Calculations on Rh migration by the interstitial mechanism in Ta2AlC in P63/mmc with DFT (r2SCAN) yield a transition-state rhodium magnetic moment of 0 μB, a relaxation volume at the saddle point of 13.1 Å³, a d_min(Rh-Al) at the TS of 2.27 angstrom and a d_min(Rh-Ta) at the TS of 2.54 angstrom.
Calculations on Rh in an interstitial position (Rhᵢ) in Hf (hafnium) in P6₃/mmc with DFT (r2SCAN) yield a local magnetic moment on Rh of 0 μB, a V_rel of 21.6 Å³ and a shortest Rh-Hf interatomic distance of 2.45 angstrom.
With DFT (r2SCAN), we obtain for Rhᵢ diffusion in Ti₅Si₃ (pentatitanium trisilicide) in P6₃/mcm (remark: a structure wasn't relaxed in its final electronic state) a m_Rh, lowest-energy state of 0 μB, a ground-state relaxation volume of 16.2 Å³, a minimum Rh-Ti distance in the ground state of 2.24 angstrom and a minimum Rh-Si distance in the ground state of 2.90 angstrom.